Computed values

Within r2SCAN meta-GGA, Y7Co2Se2 (Imm2) is found to have an average atomic basin volume of yttrium from Bader analysis of 20.3 Å^3, an average atomic basin volume of cobalt from Bader analysis of 33.8 Å^3 and an average atomic basin volume of selenium from Bader analysis of 32.1 Å^3.

Within r²SCAN+SOC, KInSnCl6 (P312) is found to have a r2SCAN+SOC band gap of 2.99 eV.